[rev-vdW-DF2] OH-terminated α-cristobalite SiO2(101) with 4.9 single Si-OH groups per nm², band of the Si-O stretch of OH bonded to Si (mixed with the motion of the slab's own bonds; 2 modes per cell) at the reacting site before the step O-HfI3* + H2S → O-HfI2(SH)* + HI (earlier: HfI4 binds at O-H and loses I as HI), 1.6 nm² cell: mean length of the stretching bonds = 1.629 Å